Computed values

* Al(100) substrate with a pseudomorphic Os coating: r2SCAN+rVV10 (remark: this method missed its lab check on wetting) energy per atom to add monolayer 1 from the unstrained bulk metal (negative if it wets) 1.38 eV, energy per atom to add monolayer 2 from the unstrained bulk metal -0.11 eV, energy per atom to add monolayer 3 from the unstrained bulk metal 0.56 eV, change in surface energy from the first monolayer, against the bulk metal 2.77 J/m², binding energy per atom of the first monolayer against free atoms (positive if bound) 7.18 eV, energy per atom to bury the first monolayer under the substrate's top layer -1.88 eV